crystal & system & functional & remark & result \\
\hline
free pair of neutral helium and aluminum atoms & lowest-lying state found, measured from the free-atom dissociation limit & scalar-relativistic Hartree-Fock & not checked against measurements & pair potential V(r) at r = 0.6 Å 67.28 eV; pair potential V(r) at r = 0.7 Å 41.40 eV; pair potential V(r) at r = 0.8 Å 25.68 eV; pair potential V(r) at r = 0.9 Å 16.15 eV; pair potential V(r) at r = 1 Å 10.37 eV; pair potential V(r) at r = 1.1 Å 6.842 eV \\
free pair of neutral rubidium and zirconium atoms & lowest-lying state found, measured from the free-atom dissociation limit & scalar-relativistic MP2 & not checked against measurements & pair potential V(r) at r = 0.35 Å 6206.9 eV; pair potential V(r) at r = 0.4 Å 4342.8 eV; pair potential V(r) at r = 0.45 Å 3178.9 eV; pair potential V(r) at r = 0.5 Å 2288.1 eV; pair potential V(r) at r = 0.6 Å 1236.8 eV; pair potential V(r) at r = 0.7 Å 733.6 eV \\
an isolated pair of neutral Ga and In atoms & lowest electronic state found, relative to the separate atoms & scalar-relativistic r2SCAN & not checked against measurements & pair potential V(r) at r = 1.3 Å 42.76 eV; pair potential V(r) at r = 1.4 Å 27.38 eV; pair potential V(r) at r = 1.5 Å 17.52 eV; pair potential V(r) at r = 1.6 Å 11.06 eV; pair potential V(r) at r = 1.8 Å 3.900 eV; pair potential V(r) at r = 2 Å 0.666 eV \\
free pair of neutral zinc and tellurium atoms & lowest-lying state found, measured from the free-atom dissociation limit & scalar-relativistic LDA & not checked against measurements & pair potential V(r) at r = 0.7 Å 730.1 eV; pair potential V(r) at r = 0.8 Å 444.0 eV; pair potential V(r) at r = 0.9 Å 268.8 eV; pair potential V(r) at r = 1 Å 163.1 eV; pair potential V(r) at r = 1.1 Å 100.4 eV; pair potential V(r) at r = 1.2 Å 62.67 eV \\
an isolated pair of neutral K and Ge atoms & lowest electronic state found, relative to the separate atoms & scalar-relativistic Hartree-Fock & not checked against measurements & pair potential V(r) at r = 1.1 Å 74.81 eV; pair potential V(r) at r = 1.2 Å 51.13 eV; pair potential V(r) at r = 1.3 Å 35.23 eV; pair potential V(r) at r = 1.4 Å 24.64 eV; pair potential V(r) at r = 1.5 Å 17.55 eV; pair potential V(r) at r = 1.6 Å 12.74 eV \\
free pair of neutral fluorine and niobium atoms & lowest-lying state found, measured from the free-atom dissociation limit & scalar-relativistic MP2 & not checked against measurements & pair potential V(r) at r = 0.7 Å 235.9 eV; pair potential V(r) at r = 0.8 Å 133.1 eV; pair potential V(r) at r = 0.9 Å 76.65 eV; pair potential V(r) at r = 1 Å 44.53 eV; pair potential V(r) at r = 1.1 Å 24.93 eV; pair potential V(r) at r = 1.2 Å 12.58 eV \\
an isolated pair of neutral He and Cl atoms & lowest electronic state found, relative to the separate atoms & scalar-relativistic PBE0 & not checked against measurements & pair potential V(r) at r = 1.2 Å 5.911 eV; pair potential V(r) at r = 1.3 Å 4.181 eV; pair potential V(r) at r = 1.4 Å 2.946 eV; pair potential V(r) at r = 1.5 Å 2.067 eV; pair potential V(r) at r = 1.6 Å 1.443 eV; pair potential V(r) at r = 1.8 Å 0.693 eV \\
an isolated pair of neutral Na atoms & lowest electronic state found, relative to the separate atoms & scalar-relativistic LDA & not checked against measurements & pair potential V(r) at r = 0.1 Å 9145.1 eV; pair potential V(r) at r = 0.125 Å 6420.1 eV; pair potential V(r) at r = 0.15 Å 4747.1 eV; pair potential V(r) at r = 0.2 Å 2865.2 eV; pair potential V(r) at r = 0.25 Å 1847.7 eV; pair potential V(r) at r = 0.3 Å 1228.7 eV \\
an isolated pair of neutral As and Au atoms & lowest electronic state found, relative to the separate atoms & scalar-relativistic CCSD(T) & not checked against measurements & pair potential V(r) at r = 1.1 Å 133.8 eV; pair potential V(r) at r = 1.2 Å 83.12 eV; pair potential V(r) at r = 1.3 Å 51.57 eV; pair potential V(r) at r = 1.4 Å 31.69 eV; pair potential V(r) at r = 1.5 Å 19.02 eV; pair potential V(r) at r = 1.6 Å 10.89 eV \\
an isolated pair of neutral Cu and Nb atoms & lowest electronic state found, relative to the separate atoms & scalar-relativistic ωB97M-V & not checked against measurements & pair potential V(r) at r = 0.3 Å 7675.9 eV; pair potential V(r) at r = 0.35 Å 5150.9 eV; pair potential V(r) at r = 0.4 Å 3584.0 eV; pair potential V(r) at r = 0.45 Å 2549.1 eV; pair potential V(r) at r = 0.5 Å 1866.1 eV; pair potential V(r) at r = 0.6 Å 1026.6 eV \\
free pair of neutral fluorine and gallium atoms & lowest-lying state found, measured from the free-atom dissociation limit & scalar-relativistic ωB97M-V & not checked against measurements & pair potential V(r) at r = 1 Å 35.51 eV; pair potential V(r) at r = 1.1 Å 17.64 eV; pair potential V(r) at r = 1.2 Å 7.038 eV; pair potential V(r) at r = 1.3 Å 0.864 eV; pair potential V(r) at r = 1.4 Å -2.652 eV; pair potential V(r) at r = 1.5 Å -4.580 eV \\
free pair of neutral lithium and strontium atoms & lowest-lying state found, measured from the free-atom dissociation limit & scalar-relativistic MP2 & not checked against measurements & pair potential V(r) at r = 2 Å 2.831 eV; pair potential V(r) at r = 2.2 Å 2.043 eV; pair potential V(r) at r = 2.4 Å 1.428 eV; pair potential V(r) at r = 2.6 Å 0.843 eV; pair potential V(r) at r = 2.8 Å 0.450 eV; pair potential V(r) at r = 3 Å 0.205 eV \\
free pair of neutral bromine and lead atoms & lowest-lying state found, measured from the free-atom dissociation limit & scalar-relativistic r2SCAN & not checked against measurements; lacks spin-orbit coupling, which matters here & pair potential V(r) at r = 1.8 Å 6.712 eV; pair potential V(r) at r = 2 Å 0.606 eV; pair potential V(r) at r = 2.2 Å -2.158 eV; pair potential V(r) at r = 2.4 Å -3.253 eV \\
free pair of neutral manganese and tin atoms & lowest-lying state found, measured from the free-atom dissociation limit & scalar-relativistic r2SCAN & not checked against measurements & pair potential V(r) at r = 1.3 Å 44.98 eV; pair potential V(r) at r = 1.4 Å 29.44 eV; pair potential V(r) at r = 1.5 Å 18.89 eV; pair potential V(r) at r = 1.6 Å 12.00 eV; pair potential V(r) at r = 1.8 Å 4.108 eV; pair potential V(r) at r = 2 Å 0.389 eV \\
free pair of neutral magnesium and indium atoms & lowest-lying state found, measured from the free-atom dissociation limit & scalar-relativistic PBE0 & not checked against measurements & pair potential V(r) at r = 1.8 Å 5.574 eV; pair potential V(r) at r = 2 Å 2.774 eV; pair potential V(r) at r = 2.2 Å 1.135 eV; pair potential V(r) at r = 2.4 Å 0.251 eV; pair potential V(r) at r = 2.6 Å -0.190 eV; pair potential V(r) at r = 2.8 Å -0.378 eV \\
free pair of neutral beryllium and iodine atoms & lowest-lying state found, measured from the free-atom dissociation limit & scalar-relativistic LDA & not checked against measurements; the basis may hold a barely bound electron too tightly & pair potential V(r) at r = 0.3 Å 1734.6 eV \\
free pair of neutral molybdenum and gold atoms & lowest-lying state found, measured from the free-atom dissociation limit & scalar-relativistic ωB97M-V & not checked against measurements & pair potential V(r) at r = 2.4 Å -1.751 eV \\
an isolated pair of neutral Ni and Pb atoms & lowest electronic state found, relative to the separate atoms & scalar-relativistic PBE0 & not checked against measurements & pair potential V(r) at r = 0.35 Å 8084.1 eV; pair potential V(r) at r = 0.4 Å 5533.7 eV; pair potential V(r) at r = 0.45 Å 3915.4 eV; pair potential V(r) at r = 0.5 Å 2821.7 eV; pair potential V(r) at r = 0.6 Å 1493.3 eV; pair potential V(r) at r = 0.7 Å 831.2 eV \\
free pair of neutral magnesium and iodine atoms & lowest-lying state found, measured from the free-atom dissociation limit & scalar-relativistic PBE0 & not checked against measurements & pair potential V(r) at r = 1.8 Å 4.175 eV; pair potential V(r) at r = 2 Å 0.346 eV; pair potential V(r) at r = 2.2 Å -1.460 eV; pair potential V(r) at r = 2.4 Å -2.179 eV \\
free pair of neutral cobalt and palladium atoms & lowest-lying state found, measured from the free-atom dissociation limit & scalar-relativistic r2SCAN & not checked against measurements & pair potential V(r) at r = 0.3 Å 7941.4 eV; pair potential V(r) at r = 0.35 Å 5334.7 eV; pair potential V(r) at r = 0.4 Å 3701.6 eV; pair potential V(r) at r = 0.45 Å 2651.0 eV; pair potential V(r) at r = 0.5 Å 1948.5 eV; pair potential V(r) at r = 0.6 Å 1028.5 eV \\
an isolated pair of neutral S and Tl atoms & lowest electronic state found, relative to the separate atoms & scalar-relativistic r2SCAN & not checked against measurements & pair potential V(r) at r = 0.3 Å 7621.1 eV; pair potential V(r) at r = 0.35 Å 5144.2 eV; pair potential V(r) at r = 0.4 Å 3583.0 eV; pair potential V(r) at r = 0.45 Å 2550.2 eV; pair potential V(r) at r = 0.5 Å 1856.8 eV; pair potential V(r) at r = 0.6 Å 1051.3 eV \\
free pair of neutral aluminum and tin atoms & lowest-lying state found, measured from the free-atom dissociation limit & scalar-relativistic Hartree-Fock & not checked against measurements & pair potential V(r) at r = 2 Å 1.868 eV; pair potential V(r) at r = 2.2 Å -0.087 eV; pair potential V(r) at r = 2.4 Å -0.985 eV \\
free pair of neutral potassium and copper atoms & lowest-lying state found, measured from the free-atom dissociation limit & scalar-relativistic MP2 & not checked against measurements & pair potential V(r) at r = 1.1 Å 46.03 eV; pair potential V(r) at r = 1.2 Å 29.25 eV; pair potential V(r) at r = 1.3 Å 18.41 eV; pair potential V(r) at r = 1.4 Å 11.55 eV; pair potential V(r) at r = 1.5 Å 7.250 eV; pair potential V(r) at r = 1.6 Å 4.542 eV \\
an isolated pair of neutral Lu and Hf atoms & lowest electronic state found, relative to the separate atoms & scalar-relativistic Hartree-Fock & not checked against measurements & pair potential V(r) at r = 0.9 Å 431.5 eV; pair potential V(r) at r = 1 Å 259.6 eV \\